First-principles data

atomic boron on the (111) surface of ferromagnetic nickel, B at 2.1 at./nm², strongest binding site; rev-vdW-DF2 (remark: this method missed its lab check on pure metals); adsorption energy (B taken from gaseous BH3 minus 3/2 H2, negative if exothermic) -0.58 eV
low quartz (SiO$_2$), (Sn$_\text{Si}$–H$_\text{i}$) defect complex, spin-polarized, total moment 1 μB at charge state 0 and 0 μB at charge state -1; HISS (remark: it has rearranged away from the named sites; this method missed its lab check); transition level above valence band (0/-1) 5.14 eV; transition level below conduction band (0/-1) 3.83 eV
V_O in low-density a-InGaZnO$_4$ (4.75 g/cm³), n = 31 electron-trap sites, E$_F$ = E$_{CBM}$; DFT-HSE06 (remark: a learned potential made the glass; not checked against measurements); share of sites whose stable charge is 0 81 %; share of sites whose stable charge is +2 19 %
pre-reaction complex of the gas-phase protolysis RuF5 + HCl → RuClF4 + HF, 2S + 1 = 4; r2SCAN-D4//ωB97X-D3(BJ) (remark: not checked against measurements); enthalpy at 298 K relative to the separated reactants -77.8 kJ/mol